First-principles data

O-site N with added H close to the a-Al2O3/a-InGaZnO4 interface (d_int = 2.5 Å (in a-InGaZnO4, from interface #1)) was studied in r²SCAN (remark: one site in one model; a metastable level in HSE06; the glass itself may hold the carrier; the passivant doesn't stay bonded at the defect; includes a wider rearrangement of the stack; its depth differs with its charge; the same calculation in HSE06 missed its lab check), where its Fermi level above the amorphous InGaZnO4 VBM at which charge states +4 and +3 have equal formation energy equals 1.14 eV.

Within HSE06 at r2SCAN's lattice, the indium vacancy adjacent to hydrogen at an interstitial site in cubic In2O3 (charge -2, C1 symmetry, local vibrational mode: the 2nd highest of 3, a bend or wag of H across its bond to O) is found to have a harmonic frequency of 1012 cm^-1.